{"formula": "triclinic Sr2Ca2MnTiGe2O12 (10-1) surface", "sg": "P1", "xc": "r²SCAN", "surface energy γ [J/m²]": 1.3}
{"formula": "SrPbSb2O8", "sg": "P-1", "xc": "r²SCAN", "incompressibility [GPa]": 147}
{"formula": "cubic BeMn3O4", "sg": "P-43m", "xc": "r2SCAN+U", "rigidity modulus [GPa]": 44, "modulus of elasticity [GPa]": 119}
{"formula": "orthorhombic BNO4", "sg": "Pbcm", "xc": "r2SCAN+rVV10", "rigidity modulus [GPa]": 16, "modulus of elasticity [GPa]": 41}
{"formula": "CsCl-type RhIn", "sg": "Pm-3m", "xc": "derived from ABINIT (r2SCAN) and from the RPA on formation and cohesion (on r2SCAN's orbitals)", "shift in formation energy E_f on going from DFT to RPA [eV atom⁻¹]": -0.01}
{"formula": "tetragonal V2AuGe", "sg": "P4", "xc": "r²SCAN", "remark": "the magnetic order is undecided", "net magnetic moment μ [μ_B/atom]": 0.1}
{"formula": "Ag2ZnSb", "sg": "P4/nmm", "xc": "r2SCAN+rVV10", "computed E_gap [eV]": 0.0}
{"formula": "hexagonal KNi5Cu3", "sg": "P6_3/mmc", "xc": "r²SCAN", "remark": "the magnetic order is undecided", "net magnetic moment μ [μ_B/atom]": 0.0}
{"formula": "rhombohedral NaInSnSb", "sg": "R-3m", "xc": "r2SCAN+rVV10", "ΔEf [eV atom⁻¹]": -0.3}
{"formula": "LiAsF6", "sg": "R-3", "xc": "diffusion Monte Carlo on cohesion (with LDA's fixed nodes, against r2SCAN+rVV10)", "cohesive energy correction ΔE_coh from diffusion quantum Monte Carlo [eV atom⁻¹]": -0.01}
{"formula": "trigonal Cu4FeGa3Rh2O11", "sg": "P3m1", "xc": "r2SCAN+U", "computed E_gap [eV]": 1.2}
{"formula": "Ca2Bi2(PO4)3Cl", "sg": "P1", "xc": "r2SCAN+rVV10", "cell volume per atom [A^3/atom]": 14}